{"compound": "NaU3O5S3", "space_group": "P-62m, No. 189", "method": "r2SCAN meta-GGA", "electron effective mass in the ab plane [mₑ]": 1.0}
{"compound": "BaMgAu4Zn2", "space_group": "R-3m", "method": "r2SCAN meta-GGA", "theoretical band gap with SOC [eV]": 0.00}